{"formula": "InGaZnO4 (amorphous)", "case": "In atom (bonded to 5 O; 3.20 Å from the defect) at an O vacancy holding two H (charge +2; as one H on metal and a hydroxyl; the missing O was bonded to 1 In, 1 Ga and 1 Zn; nearest metals Zn at 1.9 Å, Ga at 2.0 Å, In at 2.5 Å, Ga at 2.7 Å and Ga at 3.1 Å)", "xc": "LAK on r2SCAN geometries", "remark": "such values missed their lab check, which had only other elements; a learned potential made the glass; the sign means little, as η is near 1", "quadrupole coupling C_Q of ¹¹⁵In [MHz]": 184}